Simulation summary

bare Cu(111) surface, ordered monolayer of the carboxylic acid C7HF5O2 (R-COOH → RCOO* + ½ H2, R = pentafluorophenyl), surface density 2.6 molecules per nm², 1 in each cell / BEEF-vdW on rev-vdW-DF2 geometries (remark: this kind of calculation missed its lab check; such changes were mostly too negative) / coating-induced work function change: 0.40 eV
parallel bilayer of HfSe2 on GaSe midway between AbbA BcA and AbbA CaB stacking, atomic planes listed from the bottom, A/B/C for anions, layers strained to share one in-plane unit cell / rev-vdW-DF2 (remark: not checked against measurements) / Δφ (electrostatic potential in vacuum, above minus below): -33.7 mV
gas-phase ion-pair formation e⁻ + SnCl2(NEt2) → SnCl(NEt2)⁺ + Cl⁻ + e⁻ / ωB97M-V//ωB97X-D3(BJ) (remark: not checked against measurements) / 0 K thermochemical limit for the reaction: 6.30 eV
monoclinic P21/c ZrO2 with 3.12% cation-site Ba doping and 1.56% of O sites vacant for charge compensation, epitaxial constraint: polar phase (111), biaxial strain +2%, orientation of lowest energy for this phase, 1 SQS, Zr31BaO63 / HSE06 on r2SCAN+rVV10 geometries (remark: not checked against measurements) / energy above the polar Pca2_1 film: -10.9 meV per formula unit
NiAs-type lanthanum monoiodide / PBEsol + Boltzmann transport with electron-phonon scattering (remark: the same calculation in r2SCAN missed its lab check on Hall coefficients for a constant mean free path; the structure isn't fully relaxed; without dispersion, so weakly bound layers or chains may lie too far apart; so anisotropic that a polycrystal's value can lie far from the mean) / ordinary RH (B ∥ a, B → 0, 295 K): -8.12 ×10⁻¹⁰ m³/C / normal Hall coefficient at 295 K in a weak magnetic field parallel to c (negative for n-type conduction): -13.4 ×10⁻¹⁰ m³/C / orientation-averaged normal Hall coefficient at 295 K (low field, negative for n-type conduction): -9.88 ×10⁻¹⁰ m³/C / Hall mobility μH limited by electron-phonon scattering (T = 295 K, from orientationally averaged quantities): 38 cm2/V·s
monoclinic HfO2 in P21/c, P on Hf's site, charge 0, spin 1/2, about C1 symmetry / PBEsol on HSE06 geometries (remark: this charge is never the stable one) / net spin magnetization summed over all Hf sites: 0.03 electrons / net spin magnetization summed over all O sites: 0.46 electrons / net spin magnetization summed over all P sites: 0.51 electrons
clean Ru(0001) surface, reaction [C4H9S]* + MoCl5 → Cl* + [C4H9S]MoCl4 at a full inhibitor layer of butanethiol (bound by BuSH → C4H9S* + ½ H2; 5.7 per nm²), surface cell area 1.57 nm² / rev-vdW-DF2//r2SCAN+rVV10 (remark: not checked against measurements; the top may be a constrained point on the way into the layer) / transition-state energy referenced to the reactants at infinite separation: 1.26 eV
pristine anatase TiO2(101), ordered monolayer of the carboxylic acid C11H5F17O2 (R-COOH → RCOO* + H*, R = 1H,1H,2H,2H-perfluorodecyl, H* on a surface anion), surface density 2.58 molecules per nm², 1 in each cell / rev-vdW-DF2 (remark: this kind of calculation missed its lab check; such changes were mostly too negative) / coating-induced vacuum level shift without band bending: -0.58 eV
amorphous SrTiO3, reaction Sr-O + H2O → Sr-OH + H-O of one molecule with one Sr-O bond, at one 2.41 Å bond picked for a low product, with the attacked Sr bonded to 7 O, and the leaving O to 1 Ti and 3 Sr at angles of 98°, 112° and 116° to the bond / r2SCAN on r2SCAN+rVV10 geometries (remark: not checked against measurements; a learned potential made the glass; other bonds change too; the search is unsure in glasses with a metal) / ΔE(free molecule + empty glass → pre-reaction complex): -0.98 eV
amorphous In-Ga-Zn-O (In:Ga:Zn = 4:2:3), O atom (bonded to 2 In and 1 Zn; 3.08 Å from the defect) at an O vacancy (charge +2; the missing O was bonded to 1 In, 1 Ga and 1 Zn; nearest metals Zn at 2.1 Å, Ga at 2.4 Å, In at 2.5 Å, In at 3.0 Å and Zn at 3.0 Å) / HSE06 on r2SCAN geometries (remark: such values missed their lab check; a learned potential made the glass) / C_Q (e²qQ/h) of ¹⁷O: 5.63 MHz
Ir(111)-(2×2)-O (θ = 1/4, fcc sites), surface Ir atom (bonded to 9 Ir, and to C of the adsorbate; 1.2 Å below the adsorbate-free surface's top heavy atom; one of 2 alike) beside reacted GaMe3 (split into CH3Ga (on Ir) and 2 × CH3 (on Ir)), adsorbed at an areal density of 0.98/nm² / PBEsol ΔSCF on r2SCAN+rVV10 geometries (remark: its lab check passed, but had no case like this; other products may be lower) / Ir 4f7/2 binding energy (referenced to the Fermi level, calibrated to one measured line): 60.39 eV / Ir 4f7/2 binding energy shift relative to the substrate peak: -0.42 eV
intermediate of the gas-phase silylation Ir(CH2CHCHCH2)Cp + SiH4 → Ir(CH2CHCHCH2)(SiH3) + CpH, S = 0, its only reacting bonds being the original Ir–C and the newly formed Ir–Si / PW6B95-D3(BJ)//ωB97X-D3(BJ) (remark: not checked against measurements) / enthalpy minus the summed enthalpies of the isolated reactants, all at 298 K: -46.9 kJ mol⁻¹
an N vacancy near the interface of Si3N4 on the polar faces of Al0.25Ga0.75N, 3.9 Å into the Al0.25Ga0.75N from interface 1, the metal face, (0001), of Al0.25Ga0.75N against Si3N4, total charge +2, reaction: H in the N vacancy → the vacancy + H on a nearby anion / r2SCAN meta-GGA (remark: one path at one site in one model; not checked against measurements) / Ea (forward): 2.20 eV
the aqueous cleavage of the Ge-Ge bond of GeH(GeH3)2-GeH3 (a cluster model of germanium) by water, 3 further explicit waters, in pure water, direct path with no adduct / ωB97M-V/C-PCM//B3LYP-D4 (remark: this method missed its lab check; no saddle was found, so a constrained structure stands in for it) / ΔG‡ relative to separated reactants at 25 °C (TS1: Ge–O forming, Ge–Ge breaking, H transfer): 208.5 kJ mol⁻¹
non-crystalline Si3N4 with 4.3 surface NH2 and 4.3 surface NH per square nanometer, full inhibitor layer of butanoic acid (bound by nPrCOOH + NH2* → C4H7O2* + NH3), in-plane cell area 1.16 nm², areal density of 4.3 molecules/nm² / rev-vdW-DF2//r2SCAN+rVV10 (remark: r2SCAN+rVV10 missed its lab check on layers' densities and losses; one patch of a glass that a learned potential made; the slab has a lower form) / average ΔE of reaction per molecule: -0.60 eV / reaction energy of putting back the most weakly held molecule: -0.49 eV
(La,Si):HfO2, tetragonal P42/nmc, 6.25% La plus 3.12% Si cation-site substitution with compensating vacancies on 1.56% of O sites, zero external stress, random alloy modelled by one Hf29La2SiO63 SQS / DFT (PBEsol) (remark: not checked against measurements; the tetragonal cell is distorted, and is tetragonal only on average) / minimum pseudocubic lattice parameter: 5.080 Å / pseudocubic lattice parameter bpc, with apc ≤ bpc ≤ cpc: 5.106 Å / maximum pseudocubic lattice parameter: 5.168 Å
near-interface N vacancy in SiO2/Si3N4, 3.1 Å into a-Si3N4 from interface 1, 3 Si neighbors (EF = E_VBM of a-Si3N4, μ set by N2 molecules) / r2SCAN meta-GGA (remark: one site in one model; not checked against measurements) / defect formation energy E_f for q = +3: 3.36 eV / defect formation energy E_f for q = +2: 3.22 eV / defect formation energy E_f for q = +1: 2.74 eV / defect formation energy E_f for q = 0: 3.94 eV / defect formation energy E_f for q = -1: 5.97 eV
fluorite calcium fluoride, V(Ca), charge-state-specific ground-state geometry / HSEsol (remark: not checked against measurements) / one third of the trace of the isotropic elastic dipole tensor, Tr(P)/3, in the -2 charge state with the Fermi energy at the valence-band edge (positive if the defect expands the lattice): 9.8 eV
gaseous GeMe3(OAc), name: (acetato)trimethylgermane / ωB97M-V//ωB97X-D3(BJ) (remark: not checked against measurements) / vertical ionization potential: 9.86 eV / ionization energy (adiabatic): 8.80 eV
amorphous InGaZnO4 (cooled at 270 K/ps), Ga atom (bonded to 6 O; 2.80 Å from the defect) at interstitial H (charge -1; as a hydroxyl; nearest metals Zn at 2.5 Å, Ga at 2.8 Å, In at 2.9 Å, Zn at 3.0 Å and Ga at 3.1 Å) / HSE06 on r2SCAN geometries (remark: such values missed their lab check; a learned potential made the glass; metals trap two of the electrons, and in HSE06 such forms are almost never as stable as charge +1; includes a lasting rearrangement of the glass) / nuclear quadrupole coupling constant C_Q of ⁷¹Ga: -21.4 MHz
dissociative electron ionisation of an isolated Co(O)H2 molecule giving neutral CoH2, O⁺ and 2 outgoing electrons / r2SCAN-D4//ωB97X-D3(BJ) (remark: not checked against measurements; the double hybrid and the other functionals disagree; a species has a lower, rearranged form; the neutral has a lower form) / 0 K thermochemical limit for the reaction: 17.69 eV
surface reaction CoH* + H* = Co* + H2* on the (0001) facet of Co / harmonic transition-state theory on r2SCAN+rVV10//rev-vdW-DF2 (remark: the same calculation in rev-vdW-DF2 missed its lab check on barriers; probably too high; only an estimate, as no saddle converged) / log10 of the forward rate constant in s⁻¹ at 200 °C, per site at unit coverages: 4.6 / log10 of the forward rate constant in s⁻¹ at 300 °C, per site at unit coverages: 6.3 / log10 of the forward rate constant in s⁻¹ at 400 °C, per site at unit coverages: 7.6 / log10(k_rev/s⁻¹) at 300 °C, per site at unit coverages: 11.1
gaseous ReS3, name: rhenium trisulfide / binary-encounter-Bethe (BEB) theory on Hartree-Fock orbitals with an ωB97M-V threshold (remark: not checked against measurements; its ionization threshold is unsure; Hartree-Fock's electronic state may differ from DFT's) / σ_max (total electron-impact ionization): 14.4 Å² / electron energy E_max at peak ionization cross section: 65 eV
one adsorbed Co atom on the bare (100) surface of TiC / transition-state theory on rev-vdW-DF2 with r2SCAN+rVV10's prefactor (remark: the same calculation in r2SCAN+rVV10 missed its lab check on barriers) / hopping rate per path in the easiest direction at 25 °C: 2e+08 s⁻¹ / hopping rate per path in the easiest direction at 100 °C: 1.5e+09 s⁻¹ / hopping rate per path in the easiest direction at 250 °C: 1.5e+10 s⁻¹ / hopping rate per path in the easiest direction at 400 °C: 5.3e+10 s⁻¹